First-principles data

When HfTiZr2O2 [P1] (at 4.5 GPa) is calculated with HSE03, the calculated energy band gap is 0.00 eV.
When ordered Hf0.75Zr0.25S1.75Se0.25 [P3m1, #156] is calculated with B3PW91, the calculated energy band gap is 1.62 eV.
We ran MACE-MPA-0 (machine-learned potential) on HfZrMoN2 [Cm, #8] and found that its formation energy from the elements is -1.22 eV/atom.
We ran LDA (VWN) on Co2AuSn [P4/mmm, #123] (under biaxial strain of +2% in the (100) plane, other dimensions fixed) and found that its mean density of states in a window of roughly ±0.2 eV centred on EF is 0.988 states/eV per atom, its avg. Fermi velocity vF is 1.757 10⁵ m/s, its electron spin polarization in an energy window around EF is -69.34 % and its largest atomic spin magnetic moment is 0.662 μ_B.
We ran HSE on LiCdInSe3 [Cm, #8] ((010) biaxial strain, ε = +1%) and found that its lattice parameter a is 14.25 Å, its unit cell dimension b is 4.208 Å, its c-axis length is 6.087 Å, its volumetric mass density is 4.737 g cm⁻³, its average nearest-neighbor distance is 2.577 Å and its minimum distance from Cd to its nearest neighbors is 2.629 Å.
When D022 TiAl3 [I4/mmm, #139] is calculated with LAK, the mean density of states in a window of roughly ±0.2 eV centred on EF is 0.402 states/eV per atom and the avg. Fermi velocity vF is 5.117 10⁵ m/s.
When Ni2Cu2InBi [P-6m2] is calculated with GGA-PBEsol, the mean density of states in a window of roughly ±0.2 eV centred on EF is 0.303 states/eV per atom.
When beta-SnSe [Cmcm] (+2% uniaxial strain along [001]) is calculated with r2SCAN+rVV10, the average electron effective mass is 0.20 mₑ.